DFT results

We ran optB88-vdW//rev-vdW-DF2 on the splitting of surface-bound NH₃ into surface-bound NH₂ and H on the ruthenium (0001) surface already carrying 1.9 ethylcyclopentadienyl ligands per square nanometer (1.59 nm² cell) (remark: the same calculation in rev-vdW-DF2 missed its lab check on clean surfaces' barriers; the clean surface's cell may differ in width) and found that its transition-state destabilisation relative to the clean surface, both energies referenced to the gas (positive = less stable) is 0.23 eV.
When the reaction MoF* → Mo* + F* on Mo(321) precovered with 5.4 F per nm² (1.11 nm² cell) is calculated with rev-vdW-DF2 (remark: this method missed its lab check on clean surfaces' barriers), the transition-state destabilisation relative to the clean surface, both energies referenced to the gas (positive = less stable) is 0.97 eV.